First-principles data

Task: estimate the r2SCAN+rVV10 result for the band of the rock of CH2 bonded to C and N (mixed with the rock of CH3 bonded to C; the highest in wavenumber of 3 such; 2 modes per cell) at the reacting site after the step O-H* + Hf(NEt2)4 → O-Hf(NEt2)3* + HNEt2 on hydroxylated (101) face of α-cristobalite SiO₂ with 4.9 OH nm⁻² present as single silanols (1.6 nm² cell) (remark: such values missed their lab check in r2SCAN+rVV10; the product may have lower forms).
Answer: harmonic wavenumber (intensity-weighted mean) 1203 cm-1